Simulation summary

LaMnCoGe2 (I-4m2, no. 119)
functional: r²SCAN+rVV10
remark: doubtful
energy of mixing from LaMn2Ge2 and LaCo2Ge2 in the I4/mmm structure: 15.14 meV/atom

AgZrPO5 (C2/c)
functional: RS-DDH
calculated smallest direct gap: 5.646 eV

Fe5Ni (P4/mmm, no. 123)
functional: LDA
remark: not the ground state
calculated band gap: 0.0 eV

Cd4MgS4Te (I-4m2, no. 119)
functional: PBEsol
lowest optical phonon at the zone centre (negative if imaginary): 29.86 cm⁻¹